DFT results

gas-phase dissociation EtNH2 → CH2NH2 + CH3, parent molecule: ethylamine / ωB97M-V//ωB97X-D3(BJ) (remark: not checked against measurements) / BDE at 0 K: 3.47 eV
gas-phase dissociation SH(OEt) → SH + OEt / r²SCAN-D4//ωB97X-D3(BJ) (remark: not checked against measurements; a structure keeps a stray imaginary mode) / BDE at 0 K: 2.30 eV
the gas-phase dissociation AlH2Et → AlH2 + C2H5 / r²SCAN-D4//ωB97X-D3(BJ) (remark: not checked against measurements) / BDE at 0 K: 2.93 eV
CoH₂F → CoHF + H (gas phase) / r²SCAN-D4//ωB97X-D3(BJ) (remark: not checked against measurements; a ground state's spin is unsure; a species has a lower, rearranged form) / BDE at 0 K: 1.10 eV
gas-phase dissociation Mg(NMe2)2 → Mg(NMe2) + NMe2 / B2GP-PLYP-D3(BJ)//ωB97X-D3(BJ) (remark: not checked against measurements) / BDE at 0 K: 2.84 eV
gas-phase dissociation Fe(CO)4(CNMe) → Fe(CO)3(CNMe) + CO, CNMe: methyl isocyanide / r²SCAN-D4//ωB97X-D3(BJ) (remark: not checked against measurements; the double hybrid and the other functionals disagree; a ground state's spin is unsure) / BDE at 0 K: 1.90 eV
gas-phase dissociation AlMe2(CF3) → AlMe2 + CF3 / PBE0-D3(BJ)//ωB97X-D3(BJ) (remark: not checked against measurements) / BDE at 0 K: 3.31 eV
gas-phase dissociation Ti(iPr)Cl3 → Ti(iPr)Cl2 + Cl / r²SCAN-D4//ωB97X-D3(BJ) (remark: not checked against measurements) / BDE at 0 K: 4.51 eV
gas-phase dissociation CF3COMe → CF3CO + CH3, parent molecule: 1,1,1-trifluoroacetone / B2GP-PLYP-D3(BJ)//ωB97X-D3(BJ) (remark: not checked against measurements) / BDE at 0 K: 3.70 eV
unimolecular gas-phase decomposition of Ru(PF₃)₃ to Ru(PF₃)₂ + PF₃ / PBE0-D3(BJ)//ωB97X-D3(BJ) (remark: not checked against measurements; a ground state's spin is unsure) / BDE at 0 K: 1.70 eV
unimolecular gas-phase decomposition of IrCl(CO)₃ to IrCl(CO)₂ + CO / PBE0-D3(BJ)//ωB97X-D3(BJ) (remark: not checked against measurements) / BDE at 0 K: 1.56 eV
the gas-phase dissociation AlCl2(AsH3) → AlCl(AsH3) + Cl / PBE0-D3(BJ)//ωB97X-D3(BJ) (remark: not checked against measurements) / BDE at 0 K: 3.46 eV
dissociation of gaseous C₂F₆ into two CF₃ fragments, parent molecule: hexafluoroethane / ωB97M-V//ωB97X-D3(BJ) (remark: not checked against measurements) / BDE at 0 K: 4.22 eV
the gas-phase dissociation SiH2Ph → SiH2 + Ph / B2GP-PLYP-D3(BJ)//ωB97X-D3(BJ) (remark: not checked against measurements) / BDE at 0 K: 3.34 eV
gas-phase dissociation GeH2MeCl → GeHMeCl + H / PBE0-D3(BJ)//ωB97X-D3(BJ) (remark: not checked against measurements) / BDE at 0 K: 3.38 eV
gas-phase dissociation Htfac → CF3C(OH)CHC(O)CH2 + H, parent molecule: trifluoroacetylacetone (enol) / ωB97M-V//ωB97X-D3(BJ) (remark: not checked against measurements) / BDE at 0 K: 4.08 eV
gas-phase dissociation ZnEt(CF3) → ZnEt + CF3 / PBE0-D3(BJ)//ωB97X-D3(BJ) (remark: not checked against measurements) / BDE at 0 K: 2.96 eV
reaction CdO(g) → Cd(g) + O(g) / ωB97M-V//ωB97X-D3(BJ) (remark: not checked against measurements; spin-contaminated; the neutral has a lower form) / BDE at 0 K: 0.83 eV
the gas-phase dissociation SiF3Cl → SiF2Cl + F / CCSD(T)//ωB97X-D3(BJ) (remark: not checked against measurements) / BDE at 0 K: 6.97 eV
ReOF₅ → ReF₅ + O (gas phase) / PBE0-D3(BJ)//ωB97X-D3(BJ) (remark: not checked against measurements) / BDE at 0 K: 4.82 eV
gas-phase dissociation AlMe2Et → AlMe2 + C2H5 / r²SCAN-D4//ωB97X-D3(BJ) (remark: not checked against measurements) / BDE at 0 K: 2.97 eV
the gas-phase dissociation Sn(OH)(Me-amd) → Sn(Me-amd) + OH, Me-amd: N,N'-dimethylacetamidinato / ωB97M-V//ωB97X-D3(BJ) (remark: not checked against measurements) / BDE at 0 K: 3.94 eV
the gas-phase dissociation NbBr5 → NbBr4 + Br / PBE0-D3(BJ)//ωB97X-D3(BJ) (remark: not checked against measurements) / BDE at 0 K: 2.19 eV
gas-phase dissociation GeMe(OH) → GeMe + OH / PBE0-D3(BJ)//ωB97X-D3(BJ) (remark: not checked against measurements) / BDE at 0 K: 4.27 eV
gas-phase dissociation Si(NEt2)(OMe)3 → Si(OMe)3 + NEt2 / ωB97M-V//ωB97X-D3(BJ) (remark: not checked against measurements) / BDE at 0 K: 4.43 eV
unimolecular gas-phase decomposition of CuCl(N₂) to CuCl + N₂ / CCSD(T)//ωB97X-D3(BJ) (remark: not checked against measurements) / BDE at 0 K: 1.21 eV
gas-phase dissociation Hf(iPr)(OMe)3 → Hf(OMe)3 + iPr / PBE0-D3(BJ)//ωB97X-D3(BJ) (remark: not checked against measurements) / BDE at 0 K: 2.82 eV
the gas-phase dissociation CoOBr → CoBr + O / r²SCAN-D4//ωB97X-D3(BJ) (remark: not checked against measurements) / BDE at 0 K: 4.73 eV
Cr(PF₃) → Cr + PF₃ (gas phase) / r²SCAN-D4//ωB97X-D3(BJ) (remark: not checked against measurements) / BDE at 0 K: 0.21 eV
gas-phase dissociation GeCl2(OMe2) → GeCl(OMe2) + Cl / B2GP-PLYP-D3(BJ)//ωB97X-D3(BJ) (remark: not checked against measurements) / BDE at 0 K: 4.11 eV
GeH₂F → GeH₂ + F (gas phase) / PBE0-D3(BJ)//ωB97X-D3(BJ) (remark: not checked against measurements) / BDE at 0 K: 4.20 eV
gas-phase dissociation OsCp2 → OsCp + Cp / B2GP-PLYP-D3(BJ)//ωB97X-D3(BJ) (remark: not checked against measurements; a structure keeps a stray imaginary mode) / BDE at 0 K: 6.93 eV